(112̄0)-oriented Pt₂ZnGe₂ surface in P3̄m1, trigonal, 8.6 Å film / LDA (VWN) (remark: doubtful: it includes the strain energy of another functional's geometry) / specific surface energy 1.00 J m⁻²
Mo₅Sb₄ in I4/m, tetragonal, point defect Sn_Sb, 1 in 12 / r²SCAN / unit cell dimension a 10.16 Å / unit-cell parameter c 3.439 Å / average distance from the dopant site to its 6 nearest neighbors 2.817 Å / volume change per atom -0.380 %
RhIn2, (10-10) film, about 13 Å thick, with Mg for the outermost In / HSE12s / near-Fermi-level density of states (DOS, window half-width ≈ 0.2 eV) 0.327 states/eV per atom
Sr₈Sb₅Te in I4̄, tetragonal, point defect Ge_Sb (site 1 of 2), 1 in 10 / r²SCAN / unit cell dimension a 9.983 Å / unit-cell parameter c 9.981 Å / average distance from the dopant site to its 8 nearest neighbors 3.459 Å / volume change per atom -0.574 %
KNaSr2Cl6 in R3 / HSE06 / theoretical widest gap in the density of states around E_F 6.699 eV / theoretical highest occupied to lowest unoccupied eigenvalue gap 6.699 eV
2H-copper aluminum oxide in P6₃/mmc, hexagonal / AM05 / theoretical widest gap in the density of states around E_F 1.977 eV / theoretical highest occupied to lowest unoccupied eigenvalue gap 1.977 eV
Y2AuP2O in C2/m, (110) surface, 3.8 Å film / r²SCAN / valence band maximum below the vacuum level 5.45 eV
LiBaBi in P4/nmm, tetragonal, point defect v_Ba⁰, 24-atom cell / r²SCAN / avg. 1NN radial relaxation around the defect (+ outward, − inward) -0.087 Å / maximum atomic displacement in the host lattice 0.354 Å